* LaCuSb2O7Cl (space group P4/mmm): SevenNet-l3i5 (machine-learned potential) lowest optical phonon frequency at Γ (imaginary shown as negative) -129.6 cm-1